{"compound": "orthorhombic intermetallic Fe3PtPd2(110) slab", "space_group": "Pmmm, orthorhombic", "system": "6.5 Å thick film", "method": "r2SCAN", "computed band gap [eV]": 0.00}
{"compound": "monoclinic GeSi5(001) slab", "space_group": "P2/c, monoclinic", "system": "12.3 Å thick hydrogen-passivated film", "method": "SG4", "computed band gap [eV]": 1.00}